First-principles data

r²SCAN run on B8 AlP finished: average Bader charge of Al = 2.19 e, average Bader charge of P = -2.19 e
r²SCAN run on V-Fe-Au compound VFe4Au (#216) finished: average Bader charge of V = 1.03 e, average Bader charge of Fe = -0.02 e, average Bader charge of Au = -0.96 e